{"formula": "CsKGe₂I₆", "sg": "R3m, #160", "xc": "r2SCAN", "remark": "doubtful: the cell and its end members may not have kept one structure", "CsGeI₃–KGeI₃ mixing energy (R3m endmembers as reference) [meV/atom]": 1.253}